DFT results

* FeCo2 (space group P-3m1): DFT (r2SCAN) density 8.63 g/cm³, energy relative to the most stable decomposition products 166 meV per atom, cohesion energy 4.67 eV/atom, Fermi-level density of states 0.69 per eV per atom
* U8VMo2Tc (space group Imm2): r2SCAN+rVV10 density 17.81 g/cm³, energy relative to the most stable decomposition products 43 meV per atom, cohesion energy 6.00 eV/atom, Fermi-level density of states 1.30 per eV per atom
* RbK3O (space group Cmcm): DFT (PBEsol) density 1.36 g/cm³, Fermi-level density of states 0.29 per eV per atom
* Re2AgB3 (space group P-3m1): r2SCAN+rVV10 density 13.11 g/cm³, energy relative to the most stable decomposition products 24 meV per atom, cohesion energy 6.67 eV/atom, Fermi-level density of states 0.26 per eV per atom
* BaSr2As (space group R-3m): r2SCAN+rVV10 density 3.23 g/cm³, energy relative to the most stable decomposition products 106 meV per atom, cohesion energy 3.06 eV/atom, Fermi-level density of states 0.19 per eV per atom
* Ni3Ga2Al (space group P-6m2): DFT (r2SCAN) density 6.86 g/cm³, energy relative to the most stable decomposition products 54 meV per atom, cohesion energy 4.30 eV/atom, Fermi-level density of states 0.36 per eV per atom
* LiHfPtTl (space group F-43m): r2SCAN+rVV10 density 14.20 g/cm³, energy relative to the most stable decomposition products 143 meV per atom, cohesion energy 4.78 eV/atom
* Lu3Au3Bi2Sb2 (space group I2_13): r2SCAN+rVV10 density 12.36 g/cm³, energy relative to the most stable decomposition products 77 meV per atom, cohesion energy 4.30 eV/atom
* Li3LaF6 (space group P2_1/m): r2SCAN+U density 4.13 g/cm³
* Cu2Se (copper(I) selenide) (space group P4_32_12): r2SCAN+rVV10 density 7.10 g/cm³, energy relative to the most stable decomposition products 66 meV per atom, cohesion energy 3.74 eV/atom [experimental value: Cu2Se (phase not stated): density = 6.84 g/cm³ (294 K), cohesive energy = 3.34 eV per atom (heats of formation)]
* Be2B2O5 (space group P2_1): DFT (r2SCAN) density 3.11 g/cm³, energy relative to the most stable decomposition products 33 meV per atom, cohesion energy 6.53 eV/atom
* TlBiO2 (space group P4mm): rev-vdW-DF2 density 9.18 g/cm³, energy relative to the most stable decomposition products 52 meV per atom
* KHg2NbMo2Te3Se3 (space group P31m): r2SCAN+rVV10 density 7.47 g/cm³
* LuTaB4 (space group P6/mmm): DFT (r2SCAN) density 11.13 g/cm³, energy relative to the most stable decomposition products -38 meV per atom, cohesion energy 7.00 eV/atom, Fermi-level density of states 0.15 per eV per atom
* Ti3Po2O10 (space group Pbcn): DFT (r2SCAN) density 6.76 g/cm³, energy relative to the most stable decomposition products 11 meV per atom, cohesion energy 5.54 eV/atom
* ScHf3Ni2 (space group Fd-3m): DFT (r2SCAN) density 10.52 g/cm³, cohesion energy 5.68 eV/atom, Fermi-level density of states 0.836 per eV per atom
* Na3SbSe3 (space group P2_13): r2SCAN+rVV10 density 4.00 g/cm³, energy relative to the most stable decomposition products -21 meV per atom, cohesion energy 3.03 eV/atom
* TiSe5 (space group Cmcm): r2SCAN+D4 density 4.98 g/cm³, energy relative to the most stable decomposition products 5 meV per atom, Fermi-level density of states 0.01 per eV per atom
* La7AcO8Te2Se2 (space group Amm2): r2SCAN+rVV10 density 6.69 g/cm³, energy relative to the most stable decomposition products 10 meV per atom, cohesion energy 6.71 eV/atom
* Th4C3N (space group R-3m): DFT (r2SCAN) density 10.69 g/cm³, energy relative to the most stable decomposition products 3 meV per atom, cohesion energy 7.18 eV/atom, Fermi-level density of states 0.30 per eV per atom
* Pt3Cu2Al2 (space group I4/mmm): DFT (PBEsol) density 13.45 g/cm³, energy relative to the most stable decomposition products 60 meV per atom, Fermi-level density of states 0.34 per eV per atom
* CsGa5Sb6 (space group P4_2/nnm): r2SCAN+rVV10 density 5.34 g/cm³, energy relative to the most stable decomposition products 24 meV per atom, cohesion energy 2.98 eV/atom
* LiCuSb (space group P3m1), no spin: DFT (r2SCAN) density 5.94 g/cm³, Fermi-level density of states 0.186 per eV per atom
* ZnIn2SiN4 (space group Pc): DFT (r2SCAN) density 6.21 g/cm³, energy relative to the most stable decomposition products 29 meV per atom, cohesion energy 4.27 eV/atom
* Ca2Pd12Cd2BN (space group P-4m2): DFT (r2SCAN) density 9.63 g/cm³, energy relative to the most stable decomposition products 111 meV per atom, cohesion energy 4.12 eV/atom, Fermi-level density of states 0.18 per eV per atom
* SrLa3Al6Th4Si6O10 (space group R3m): DFT (r2SCAN) density 5.81 g/cm³, energy relative to the most stable decomposition products 60 meV per atom, cohesion energy 6.11 eV/atom, Fermi-level density of states 0.07 per eV per atom
* Ca2MgPd2 (space group Immm): DFT (r2SCAN) density 4.65 g/cm³, energy relative to the most stable decomposition products -13 meV per atom, cohesion energy 3.47 eV/atom, Fermi-level density of states 0.41 per eV per atom
* CsAu (cesium auride) (space group Fm-3m): DFT (r2SCAN) density 5.69 g/cm³, energy relative to the most stable decomposition products 64 meV per atom, cohesion energy 2.35 eV/atom [experimental value: CsAu (CsCl type, Pm-3m): density = 7.065 g/cm³]
* CaThV2O8 (space group I-4): r2SCAN+U density 5.52 g/cm³, energy relative to the most stable decomposition products 20 meV per atom
* ordered Cs0.5Rb1.5SeHI (space group R-3m): r2SCAN+rVV10 density 3.52 g/cm³, energy relative to the most stable decomposition products 26 meV per atom, cohesion energy 2.81 eV/atom
* Ba3SiTe5 (space group Pnma): r2SCAN+rVV10 density 5.37 g/cm³, energy relative to the most stable decomposition products 7 meV per atom, cohesion energy 4.13 eV/atom
* RbKHfTaON3 (space group Pbca): DFT (r2SCAN) density 5.83 g/cm³, energy relative to the most stable decomposition products 65 meV per atom, cohesion energy 5.71 eV/atom